Simulation summary

## hydroxylated anatase TiO2(001), with 4.7 terminal OH per nm², C atom (bonded to H and 2 N) of intact adsorbed imidazole, coverage 0.78 per nm²
HSE06 ΔSCF on r²SCAN+rVV10 geometries results
remark: not checked against measurements; the real surface's full reconstruction is left out
core-level C 1s binding-energy shift (relative to C bonded to H and 2 N in gaseous imidazole): 0.36 eV

## clean W(110) surface, C atom (bonded to H, 2 C and Ru; one of 2 alike) of intact adsorbed tricarbonyl(1,3-cyclohexadiene)ruthenium, surface coverage 0.88 nm⁻²
r²SCAN ΔSCF on r²SCAN+rVV10 geometries results
remark: not checked against measurements; partly dissociated, with a bond stretched by over 18%
core-level C 1s binding-energy shift (relative to C bonded to H, 2 C and Ru in gaseous Ru(chd)(CO)3, a mean over 2 such atoms, after adding the adsorbate-free surface's work function): -1.43 eV
initial-state part of the C 1s shift (relative to C bonded to H, 2 C and Ru in gaseous Ru(chd)(CO)3, a mean over 2 such atoms, after adding the adsorbate-free surface's work function): 0.91 eV
final-state (screening) part of the C 1s shift (relative to C bonded to H, 2 C and Ru in gaseous Ru(chd)(CO)3, a mean over 2 such atoms, after adding the adsorbate-free surface's work function): -2.34 eV

## SiO2 on 4H-SiC(0001) and (000-1), C atom (bonded to 3 Si at 1.77 to 1.78 Å; 2.1 Å from the defect's centre; 5.7 Å into the 4H-SiC from the interface at the C face (000-1) of 4H-SiC) (the lower in binding energy of 2 such) at a Si vacancy (charge -3; spin moment 1 μB; 6.4 Å into the 4H-SiC from the interface at the C face (000-1) of 4H-SiC) in a stack
r²SCAN ΔSCF on HSE06 geometries results
remark: atoms' shifts narrowly missed their lab check; one small model of the interface; the mean of any spin-split line
shift in the carbon 1s core-electron binding energy from its mean inside the pristine 4H-SiC: -3.08 eV

## Pt(111) slab with a p(2×2) array of O adatoms in threefold fcc positions (¼ monolayer), C atom (in C9H9O3Ru; bonded to 2 H, C and Ru; C-C 1.44 Å, C-Ru 2.21 Å) of the adsorbed product of the step Ru(dmbd)(CO)3 → C9H9O3Ru* + H* (Ru(dmbd)(CO)3 dissociates at a C-H bond of one of the diene's methyls; dmbd = 2,3-dimethylbutadiene), surface coverage 0.94 nm⁻²
RPBE ΔSCF on r²SCAN+rVV10 geometries results
remark: not checked against measurements; the program warned about the relaxation's electronic state; the product may have lower forms
core-level C 1s binding-energy shift (relative to C bonded to 2 H, C and Ru in gaseous Ru(dmbd)(CO)3, after adding the adsorbate-free surface's work function): -0.95 eV

## bare θ-TaN(0001), ending in Ta, C atom (in C2H3O; bonded to 3 H and C) of reacted acetic acid (split into C2H3O (on Ta), O (on Ta) and H (on Ta)), surface coverage 1.12 nm⁻²
r²SCAN ΔSCF on r²SCAN+rVV10 geometries results
remark: not checked against measurements; the surface is metastable, as it has a lower form; other products may be lower
work-function-corrected C 1s BE shift (adsorbate-free surface Φ added) relative to C bonded to 3 H and C in gas-phase AcOH: -1.72 eV
C 1s core-level shift in the initial-state approximation (referenced to C bonded to 3 H and C in gas-phase AcOH, with the pre-adsorption work function added): 0.79 eV
C 1s binding-energy shift due to final-state screening (relative to C with bonds to 3 H and C in AcOH vapour, after adding the adsorbate-free surface's work function): -2.51 eV

## amorphous Si3N4 with NH2 and NH surface densities of 4.3 and 4.3 nm⁻², respectively, C atom (in C5HF6O2, which has no bond to the surface; bonded to O and 2 C; one of 2 alike) of reacted hexafluoroacetylacetone (enol) (split into C5HF6O2 (with no bond to the surface) and H (on N)), surface coverage 0.86 nm⁻²
PBEsol ΔSCF on r²SCAN+rVV10 geometries results
remark: not checked against measurements; one small patch, and a learned potential made the glass; the surface is metastable, as it has a lower form; other products may be lower; less sure, as electrons probably drifted into a level that the hole pulls down
core-level C 1s binding-energy shift (relative to C bonded to O and 2 C in gaseous Hhfac, a mean over 2 such atoms): -3.22 eV

## wurtzite ZnO(10-10) bearing 11.9 F per nm² after fluorination, C atom (in C5H7O2; bonded to 3 H and C; one of 2 alike) of reacted acetylacetone (enol) (split into C5H7O2 (on Zn) and H (on O)), surface coverage 0.75 nm⁻²
r²SCAN ΔSCF on r²SCAN+rVV10 geometries results
remark: not checked against measurements; the surface is metastable, as it has a lower form; other products may be lower
C 1s binding energy shift referenced to gas-phase 2,4-pentanedione (C bonded to 3 H and C), mean over 2 such atoms: -0.13 eV
initial-state part of the C 1s shift (relative to C bonded to 3 H and C in gaseous Hacac, a mean over 2 such atoms): 1.07 eV
final-state (screening) part of the C 1s shift (relative to C bonded to 3 H and C in gaseous Hacac, a mean over 2 such atoms): -1.20 eV

## OSiMe3- and OH-terminated amorphous SiO2 (2.1 and 2.1 per nm², respectively), C atom (in C4H8O; bonded to H, O and C, and to C of the surface) of reacted butanal (turned into C5H11O (with CH3 from the slab, on Si)), surface coverage 0.69 nm⁻²
PBEsol ΔSCF on r²SCAN+rVV10 geometries results
remark: not checked against measurements; one small patch, and a learned potential made the glass; the surface is metastable, as it has a lower form; other products may be lower
core-level C 1s binding-energy shift (relative to C bonded to H, O and C in gaseous butanal): -2.40 eV

## non-crystalline Al2O3 carrying 7.2 fluorine atoms per nm² of surface, C atom (bonded to H, 2 C and Pt; one of 3 alike) of intact adsorbed Pt(MeCp)Me3, surface coverage 0.90 nm⁻²
PBEsol ΔSCF on r²SCAN+rVV10 geometries results
remark: not checked against measurements; one small patch, and a learned potential made the glass; the surface is metastable, as it has a lower form
core-level C 1s binding-energy shift (relative to C bonded to H, 2 C and Pt in gaseous Pt(MeCp)Me3, a mean over 3 such atoms): 0.58 eV

## bare Ti(0001), C atom (in CO; bonded to O, and to 3 Ti of the surface) of the adsorbed product of the step CoCp(CO)2 → Co(C5H5)(CO)* + CO*, coverage 0.84 per nm²
RPBE ΔSCF on r²SCAN+rVV10 geometries results
remark: not checked against measurements; the product may have lower forms
C 1s binding energy shift vs. C bound to O and Co in gaseous CpCo(CO)2 (adsorbate-free surface's work function added): -4.60 eV

## adsorbate-free Ge(100) with buckled Ge-Ge dimers in a p(2×2) arrangement, C atom (in C4H10AlO; bonded to H, O and 2 C) of the adsorbed product of the step AlMe2(OiPr) → AlMe(OiPr)* + Me*, surface coverage 0.78 nm⁻²
r²SCAN ΔSCF on r²SCAN+rVV10 geometries results
remark: not checked against measurements; the product may have lower forms; less sure, as electrons probably drifted into a level that the hole pulls down
E_B(C 1s) − E_B(C 1s of C bonded to H, O and 2 C in gaseous AlMe2(OiPr)): -0.15 eV
final-state part of the C 1s core-level shift relative to C bonded to H, O and 2 C in gas-phase AlMe2(OiPr): -1.75 eV

## Ru(0001), with a full layer of H in fcc hollows, C atom (bonded to 3 H and Al; one of 2 alike) of intact adsorbed AlHMe2, coverage 0.99 per nm²
RPBE ΔSCF on r²SCAN+rVV10 geometries results
remark: not checked against measurements; a bond of the surface opens
core-level C 1s binding-energy shift (relative to C bonded to 3 H and Al in gaseous AlHMe2, after adding the adsorbate-free surface's work function): -1.91 eV